Calculated properties

1. Y15ZrSi16 (Cmm2): DFT-r2SCAN ΔHf -0.89 eV per atom
2. orthorhombic Ca7Ge3N2 (Cmmm, No. 65): DFT-r2SCAN volumetric mass density 3.28 g/cc, E_compound − E_competing phases -8 meV per atom, cohesive energy (E_coh) 3.85 eV per atom, density of states at the Fermi level 0.16 per eV per atom
3. K2TiTeO6 (R3): r2SCAN+rVV10 bulk modulus 85 GPa
4. rhombohedral TlSbTe2 (R-3m, No. 166): r2SCANh calculated direct band gap 0.60 eV, volumetric mass density 7.08 g/cc, E_compound − E_competing phases -14 meV per atom [experiment: density = 7.34 g/cm³ (X-ray density)]
5. CuPt-ordered Ga0.5Al0.5As: DFT-r2SCAN ionisation energy of a hydrogen-like donor 9.3 meV, effective Bohr radius of a hydrogenic donor 65.5 Å, static relative permittivity εr screening a point charge 11.8
6. orthorhombic HoNi2Al5 (Immm, No. 71), copper interstitial: DFT-r2SCAN (remark: 4f moments left out) binding energy (BE) of one additional Cu atom -1.15 eV, excess volume of the cell with one added Cu atom over the pristine cell 13.3 Å³, M_tot(host cell + one Cu atom) − M_tot(host cell) 0.00 μ_B
7. CaHg(CO3)2 (R-3): DFT-r2SCAN position of the hole polaron level relative to the valence band edge 1.51 eV, STH binding energy 0.54 eV
8. Tb2Ni2Cd (Cmmm), (010) surface, slab: large: DFT-r2SCAN E_ads(F) from r2SCAN -2.70 eV